wurtzite GaN (P63mc), Cd on Ga's site next to a vacancy of N, charge +1, spin 1/2, about Cs symmetry by HSE (remark: this charge is never the stable one) -> total spin-up minus spin-down population of the Cd atoms 0.17 electrons, total spin-up minus spin-down population of the Ga atoms 0.46 electrons, total spin-up minus spin-down population of the N atoms 0.37 electrons
rutile SnO2 (P42/mnm), Cd on Sn's site, charge +1, spin 3/2, about C1 symmetry by HSE -> total spin-up minus spin-down population of the Cd atoms 0.14 electrons, total spin-up minus spin-down population of the O atoms 2.90 electrons, total spin-up minus spin-down population of the Sn atoms -0.05 electrons